Within r²SCAN+rVV10, the (111) surface of ZnAl2GeN4 (space group I-42m) (remark: may be polar) is found to have a surface energy of 2.9 J/m². Within r²SCAN+U, Cd2Cu3Mg3O24PbV6 (space group #1) is found to have a density of 4.56 g/cm³ and an energy above competing phases of 3 meV/atom. Within r²SCAN, the (21-31) surface of TbNi2Ir3 (space group P6/mmm) (no spin) is found to have a surface energy of 2.4 J/m². BiIn2Te (space group #166) was studied in Meep, on r²SCAN, where its wire-grid extinction ratio at 248 nm equals 17.7 dB and its wire-grid transmittance at 248 nm equals 44 %. Within r²SCAN+rVV10, CFe2Ho2Si2 (space group #12) (remark: 4f moments left out) is found to have a net moment of 0.0 μB per atom. Within r²SCAN, SbScTi (space group #129) is found to have a volume of 21 Å³ per atom. Within derived from AMSET without the carriers' screening of phonons (r²SCAN's bands fitted to HSE06's, with spin-orbit coupling), and from the phonons' Boltzmann equation (r²SCAN+rVV10), Cd2MgSe3 (space group #44) is found to have a peak figure of merit with holes at 600 K for the lattice scaled from 300 K of 0.193. AsO5Sb (space group #19) was studied in AMSET (on r²SCAN's bands), where its mobility of electrons in the photodiode equals 62.8 cm²/(V s) and its mobility of holes in the photodiode equals 1.6 cm²/(V s). ordered Sr0.25Ca0.75O (space group #12) was studied in r²SCAN+U, where its volume equals 15 Å³ per atom. Within r²SCAN, O3SZn4 (space group #160) is found to have a density of 5.25 g/cm³, an energy above competing phases of 121 meV/atom, a cohesive energy of 3.52 eV/atom and a states at Fermi level of 0.05 per eV per atom. HfAsSe (space group Immm) was studied in r²SCAN, where its free path beyond which half of the heat is carried at 300 K by the Boltzmann equation in r2SCAN equals 36.7 nm and its share of the heat-carrying phonons' scattering that is by four-phonon collisions at 300 K by the Boltzmann equation in r2SCAN equals 6.8 %. Within r²SCAN, aragonite-type CEuO3 is found to have an energy of formation of -2.4 eV per atom.